Task: estimate the r2SCAN+rVV10 result for Fe2K9S7 (100) [P2_13] (K-terminated, with KS beneath).
Answer: γ_surf 0.45 J m⁻²

Task: estimate the r²SCAN result for NbCuF6 (111) [Fm-3m] (terminated by half a layer of Cu, with 3 F beneath).
Answer: γ_surf 0.17 J m⁻²

Task: estimate the r²SCAN result for the (100) surface of Zr(SO4)2 [Pnma] (ending in O (out of 3 O) over O, O, half a plane of S, 2 O (out of 3 O) and S).
Answer: γ_surf 0.64 J m⁻²

Q: What does r²SCAN give for the (100) surface of HfTi2N [Cmmm] (ending in HfTi2N over HfTi2N)?
A: The γ_surf is 2.06 J m⁻².

Q: What does r²SCAN give for In2MgN2 (0001) [R-3m] (In-terminated, with N beneath)?
A: The γ_surf is 1.63 J m⁻².

Q: What does r²SCAN give for Fe4Zr4Si7 (110) [I4/mmm] (terminated by half a layer of Si, with half a layer of Fe, half a layer of Si and 2 Si beneath)?
A: The γ_surf is 2.18 J m⁻².

Q: What does r²SCAN give for the (001) surface of monoclinic AlNbO4 [C2/m] (ending in O over AlO)?
A: The γ_surf is 0.59 J m⁻².

Task: estimate the r²SCAN result for the (100) surface of Pr2Tl [Pmmn] (ending in Pr2Tl over Pr2Tl).
Answer: γ_surf 0.84 J m⁻²

Q: What does r2SCAN+rVV10 give for GaIn2As3 (100) [I-4m2] (GaIn2As3-terminated, with GaIn2As3 beneath)?
A: The γ_surf is 0.72 J m⁻².

Task: estimate the r2SCAN+rVV10 result for Sn5Se6 (10-1) [C2/m] (Sn5Se6-terminated, with Sn5Se6 beneath).
Answer: γ_surf 0.33 J m⁻²

Q: What does r²SCAN give for ScAsSe (001) [Pnma] (Sc-terminated, with Se beneath)?
A: The γ_surf is 0.66 J m⁻².

Task: estimate the r²SCAN result for Zn3Se2S (010) [Cc] (Zn2SeS-terminated, with Zn2Se2 beneath).
Answer: γ_surf 0.48 J m⁻²

Q: What does r²SCAN give for caesium tungstate (100) [Pnma] (Cs-terminated, with 3 O, W and CsO beneath)?
A: The γ_surf is 0.24 J m⁻².

Q: What does r²SCAN give for Ru2DySiC (112) [Cmcm] (Ru-terminated, with Si beneath)?
A: The γ_surf is 1.80 J m⁻².

Task: estimate the r²SCAN result for Zn2PtBa2 (001) [C2/m] (Ba-terminated, with Zn beneath).
Answer: γ_surf 0.39 J m⁻²

Task: estimate the r²SCAN result for Rh3LaB2 (10-10) [P6/mmm] (terminated by half a layer of LaRh, with B beneath).
Answer: γ_surf 2.01 J m⁻²

Task: estimate the r2SCAN+rVV10 result for CuN2H6Br (001) [C2/c] (H-terminated, with half a layer of Cu and NH beneath).
Answer: γ_surf 0.34 J m⁻²

Q: What does r²SCAN give for the (110) surface of Sb2O3 [Pccn] (ending in Sb over O)?
A: The γ_surf is 0.12 J m⁻².

Task: estimate the r²SCAN result for Mg3Sc9O2 (10-10) [P-3m1] (terminated by half a layer of Sc, with ScMgO, 2 Sc and ScMg beneath).
Answer: γ_surf 1.32 J m⁻²

Task: estimate the r2SCAN+U result for WTiCrO6 (110) [P4_2nm] (terminated by O (out of 3 O), with 2 O (out of 3 O) and Cr2Ti2W2O6 beneath).
Answer: γ_surf 1.07 J m⁻²

Task: estimate the r²SCAN result for RuMg2Er2 (103) [I4/mmm] (Mg-terminated, with Er beneath).
Answer: γ_surf 1.30 J m⁻²

Q: What does r²SCAN give for Al4CuIrBa2 (010) [Amm2] (Al4CuIrBa2-terminated, with Al4CuIrBa2 beneath)?
A: The γ_surf is 1.16 J m⁻².

Q: What does r²SCAN give for dibarium titanate (010) [P2_1/c] (terminated by half a layer of Ba2O2, with Ba, 2 O, Ti, O, O, Ti, 2 O, Ba and Ba2O2 beneath)?
A: The γ_surf is 0.67 J m⁻².

Q: What does r²SCAN give for ScCuBaS3 (130) [Cmcm] (Cu-terminated, with Ba beneath)?
A: The γ_surf is 0.46 J m⁻².